Calculated properties

Crystal  Symmetry  Functional  Result
cubic ZnNi2Si  Fm-3m  r²SCAN  volume per atom 11.1 Å³ per atom
orthorhombic perovskite CrScO3  -  r²SCAN+rVV10  volume per atom 9.8 Å³ per atom
rhombohedral Cs3P11  R32  r²SCAN+rVV10  net spin moment 0.00 μB per atom
Mn2FeRh3Si2  R3m  r²SCAN  E_form -0.60 eV/atom
Fr2SeBr6  Fm-3m  r²SCAN+rVV10  net spin moment 0.00 μB per atom
tetragonal NiRbO2  I-42d  r²SCAN+U  ρ_calc 4.56 g/cc; formation energy with respect to competing phases 57 meV/atom
tetragonal Co2AsO4F  I4_1/amd  r²SCAN  largest site-resolved magnetic moment 2.57 Bohr magnetons; μ_0M_s 0.00 T; E(lowest non-FM order) − E(FM) -16 meV per magnetic atom
rhombohedral Pb5S4I2  R-3m  rev-vdW-DF2  ρ_calc 7.06 g/cc